formula; space group; system; functional; Q_Bader(Na), q = +1 [e]
ordered In0.5Al0.5P; P-4m2, no. 115; Na in an interstitial position (Na_i); DFT-r2SCAN; 0.79